{"formula": "Ba2Si3Ge", "sg": "No. 44", "xc": "SOGGA", "theoretical band gap [eV]": 0.00}
{"formula": "Ni4Pt3Fe", "sg": "No. 71", "case": "(010) surface, 3.7 Å film", "xc": "hybrid DFT (HSE06)", "theoretical band gap [eV]": 0.00}
{"formula": "VCsSSe2", "sg": "No. 2", "xc": "hybrid DFT (HSE06)", "remark": "doubtful: the cell's symmetry or starting geometry may have kept it from a lower structure", "theoretical band gap [eV]": 0.95}
{"formula": "Ag4Pd3", "sg": "No. 71", "case": "(100) surface, 7.0 Å film", "xc": "hybrid DFT (HSE06)", "theoretical band gap [eV]": 0.00}
{"formula": "Ga2STe2", "sg": "Cm", "xc": "GLLB-SC", "theoretical band gap [eV]": 2.55}
{"formula": "CrAlLa6O2", "sg": "No. 225", "xc": "hybrid DFT (HSE06)", "theoretical band gap [eV]": 0.00}
{"formula": "LiBC", "sg": "P63/mmc", "case": "(11-20) surface, 8.2 Å film", "xc": "DFT (r2SCAN)", "theoretical band gap [eV]": 1.45}
{"formula": "Al8GaInP8Sb2", "sg": "No. 5", "xc": "GW (G₀W₀@r2SCAN)", "theoretical band gap [eV]": 1.16}